Computed values

When holes in Sr2AuP [P21/m] is calculated with HSE06 + SOC, the thermoelectric power (TEP) at 900 K with doping of 1e+18 per cubic centimetre is 684 μV/K, the thermoelectric power (TEP) at 900 K with doping of 1e+19 per cubic centimetre is 552 μV/K, the thermoelectric power (TEP) at 900 K with doping of 1e+20 per cubic centimetre is 357 μV/K and the thermoelectric power (TEP) at 900 K with doping of 1e+21 per cubic centimetre is 174 μV/K.
We ran r²SCAN+rVV10 on the MgSiAs2 (101) [I-42d]/Sr2In2O5 (100) [Ima2] interface and found that its work of separation is 1.37 J/m2 and its interfacial dipole is 1.24 eV.
When Mn2Co2NiPtAl2 [P-4m2] is calculated with r²SCAN + SOC, the orbital moment of Mn for c-axis magnetisation is 0.025 μB, the orbital moment of Al for c-axis magnetisation is -0.003 μB and the manganese orbital moment m_orb for S ∥ a is 0.025 μB.
We ran r²SCAN with HSE06 band edges on germanium substituting for boron (GeB) in PdB2O4 [I-42d] (site 8d at 1.0 0.25 0.12, in the growth that favours it most) (remark: further charges may be stable) and found that its formation energy at the VBM for charge state +1 is 0.46 eV and its formation energy at the VBM for charge state 0 is 2.41 eV.
We ran r²SCAN on the fluorine–vacancy pair moving on the oxygen sublattice in zircon-type ZrSiO4 [I41/amd] (q=+1) (remark: only the highest hops were relaxed with spin polarisation) and found that its migration barrier at least along [0 1 0] is 4.12 eV.
When 197Au Mössbauer spectroscopy of Pt4AuP [C2/c] is calculated with r²SCAN, the quadrupole splitting ΔEQ of Au is -0.72 mm/s, the Au-site Vzz is -5.97 ×10²¹ V/m² and the gold electric field gradient (EFG) asymmetry parameter is 0.92.
When RbBe2VF8 [R-3] is calculated with r²SCAN + SOC, the magnetic anisotropy energy density is -0.15 MJ/m³ and the magnetocrystalline anisotropy (MCA) is -0.15 meV per magnetic atom.
We ran r²SCAN+rVV10 on P4/nmm LaCuOS(001) on I213 Hg3S2Cl2(100) and found that its interfacial dipole is -0.56 eV.
When Zr on Ba's site in tetragonal BaTiO3 [P4mm] is calculated with DD-RSH-CAM (remark: further charges may be stable; By its imaginary polar vibration the perfect crystal would distort at 0 K, and these numbers are for the undistorted form; this method failed its lab check on such levels), the double donor level (+/2+) below Ec is 0.75 eV.
We ran r²SCAN + SOC on Mn2Pd3Pt3 [Pmmm] and found that its magnetic anisotropy energy density is 0.82 MJ/m³ and its magnetocrystalline anisotropy (MCA) is 0.30 meV per magnetic atom.
When Bi2O2S [Pnnm] is calculated with HSE06 + SOC, the relaxation-time-normalized electrical conductivity of the undoped crystal at 600 K is 3.9e-05 ×10¹⁸ per Ω m s.
We ran r²SCAN with HSE06 band edges on Y on Ba's site in Ba2Y(CO3)2F3 [Pbcn] (in the growth that favours it most) and found that its formation energy at the VBM for charge state +1 is -2.32 eV, its formation energy at the VBM for charge state 0 is 3.65 eV, its formation energy at the VBM for charge state -1 is 8.71 eV, its formation energy at the VBM for charge state -2 is 15.13 eV and its formation energy at the VBM for charge state -3 is 21.28 eV.